HSE predicts that MgFeAlO4 (Imma) has a calculated band-gap energy of 4.22 eV.
HSE gives tetragonal FeSc(AsO4)2 (I-4m2) a calculated band-gap energy of 3.87 eV.
HSE predicts that rhombohedral BaMoCl6 (R-3) has a calculated band-gap energy of 1.26 eV.
r²SCAN predicts that trigonal Ca2Zn6Sn (P-3m1) has a calculated band-gap energy of 0.00 eV.